Simulation summary

## AlGa₄YN₆ in P3m1
LC-ωPBE results
calculated band gap Eg: 8.21 eV

## Na2InGaSe4 in I-42m
TM results
calculated band gap Eg: 1.04 eV

## CsLiZrF6 in P312
DFT-PBEsol results
calculated band gap Eg: 7.03 eV

## Zr₂Ti in P6/mmm
DFT-HSE06 results
calculated band gap Eg: 0.00 eV

## In₄Se₃S in R3m, at p = 2 GPa
HSE06+D3(BJ) results
calculated band gap Eg: 1.33 eV

## Ta2VC2Si in I4mm
PBEsol+DMFT results
calculated band gap Eg: 0.00 eV

## Ag₂Sr₂PAs in P-6m2
HSE12+SOC results
calculated band gap Eg: 0.77 eV

## Al2In2N2PAs in Cm
DFT-r2SCAN results
calculated band gap Eg: 0.00 eV

## CdNa₃H₅ in I4/mcm
HISS results
calculated band gap Eg: 4.48 eV

## Hf2WPd in P4/mmm
DFT-HSE06 results
calculated band gap Eg: 0.00 eV

## Ge₂N₂O in Cmc2₁, +3% uniaxial deformation along [010]
MGGAC results
calculated band gap Eg: 3.90 eV

## Al₅RhCa in P4/mmm
DFT-HSE06 results
calculated band gap Eg: 0.00 eV

## dicesium oxide (Cs₂O) in Fm-3m
PBE0 results
calculated band gap Eg: 3.46 eV
experiment: Cs2O (R-3m): band gap = 2.0 eV (n-type)

## Nb₂PdS₄Se₂ in C2/m, -0.5% uniaxial deformation along [010]
HSE12s results
calculated band gap Eg: 0.00 eV

## Al₅N₄Sb in I-4m2
DFT-HSE06 results
calculated band gap Eg: 0.00 eV

## LiAgGa2S4 in I-42m, +1.2% biaxial strain in the (001) plane
GW (G0W0 from r²SCAN) results
calculated band gap Eg: 2.84 eV